Within ωB97M-V//ωB97X-D3(BJ), the gas-phase dissociative ionization e⁻ + ZnCl(OEt) → Zn(OEt) + Cl⁺ + 2 e⁻ (remark: not checked against measurements) is found to have a thermochemical threshold energy at 0 K of 17.50 eV.
Within r2SCAN-D4//ωB97X-D3(BJ), the MnCl⁻ + CO⁺ ion-pair channel of gas-phase MnCl(CO) under electron impact (remark: not checked against measurements) is found to have a thermochemical threshold energy at 0 K of 13.68 eV.
the gas-phase dissociative ionization e⁻ + RhClBr2 → RhBr2 + Cl⁺ + 2 e⁻ was studied in CCSD(T)//ωB97X-D3(BJ) (remark: not checked against measurements; a ground state's spin is unsure), where its thermochemical threshold energy at 0 K equals 15.17 eV.
electron-impact dissociative attachment of TeH(SH) gas forming Te(SH) and H⁻ was studied in r2SCAN-D4//ωB97X-D3(BJ) (remark: not checked against measurements), where its thermochemical threshold energy at 0 K equals 1.80 eV.
the gas-phase ion-pair formation e⁻ + SiMe2(OSiMe3)2 → SiMe2(OSiMe3)⁺ + OSiMe3⁻ + e⁻ (parent molecule: octamethyltrisiloxane) was studied in ωB97M-V//ωB97X-D3(BJ) (remark: not checked against measurements), where its thermochemical threshold energy at 0 K equals 8.84 eV.
the gas-phase dissociative ionization e⁻ + n-C5H12 → nBu⁺ (rearranged) + CH3 + 2 e⁻ (parent molecule: pentane) was studied in PBE0-D3(BJ)//ωB97X-D3(BJ), where its thermochemical threshold energy at 0 K equals 10.71 eV.
the gas-phase dissociative electron attachment e⁻ + CuEt → Cu⁻ + C2H5 was studied in CCSD(T)//ωB97X-D3(BJ) (remark: not checked against measurements), where its thermochemical threshold energy at 0 K equals 1.09 eV.
the gas-phase dissociative electron attachment e⁻ + Ge(NHMe)(NEtMe) → Ge(NHMe) + NEtMe⁻ was studied in ωB97M-V//ωB97X-D3(BJ) (remark: not checked against measurements), where its thermochemical threshold energy at 0 K equals 2.43 eV.
the gas-phase ion-pair formation e⁻ + SiEt3 → SiEt2⁻ + C2H5⁺ + e⁻ was studied in B2GP-PLYP-D3(BJ)//ωB97X-D3(BJ) (remark: not checked against measurements), where its thermochemical threshold energy at 0 K equals 10.09 eV.
Within ωB97M-V//ωB97X-D3(BJ), BH2⁺ formation from gas-phase BH3 (e⁻ + BH3 → BH2⁺ + H + 2e⁻) (remark: not checked against measurements) is found to have a thermochemical threshold energy at 0 K of 12.68 eV.
the gas-phase dissociative electron attachment e⁻ + ZrCl3(NC4H8) → ZrCl2(NC4H8) + Cl⁻ (ligand: pyrrolidino) was studied in PBE0-D3(BJ)//ωB97X-D3(BJ) (remark: not checked against measurements), where its thermochemical threshold energy at 0 K equals 1.46 eV.
Within B2GP-PLYP-D3(BJ)//ωB97X-D3(BJ), the gas-phase dissociative ionization e⁻ + SiI(NMe2)3 → Si(NMe2)3⁺ + I + 2 e⁻ (remark: not checked against measurements) is found to have a thermochemical threshold energy at 0 K of 8.41 eV.
Within B2GP-PLYP-D3(BJ)//ωB97X-D3(BJ), the gas-phase dissociative electron attachment e⁻ + SnF2(OH)2 → SnF2(OH)⁻ + OH (remark: not checked against measurements) is found to have a thermochemical threshold energy at 0 K of -0.11 eV.
dissociative electron ionisation of an isolated RuH2F2 molecule giving neutral RuHF2, H⁺ and 2 outgoing electrons was studied in CCSD(T)//ωB97X-D3(BJ) (remark: not checked against measurements), where its thermochemical threshold energy at 0 K equals 16.01 eV.
electron-impact dissociative attachment of MnH(CO) gas forming Mn(CO) and H⁻ was studied in B2GP-PLYP-D3(BJ)//ωB97X-D3(BJ) (remark: not checked against measurements; spin-contaminated; a ligand is only loosely held, with no true bond), where its thermochemical threshold energy at 0 K equals 1.37 eV.
the dipolar dissociation (DD) channel e⁻ + Si(CF3)F → [CF3]⁻ + [SiF]⁺ + e⁻ (gas phase) was studied in PBE0-D3(BJ)//ωB97X-D3(BJ) (remark: not checked against measurements), where its thermochemical threshold energy at 0 K equals 8.85 eV.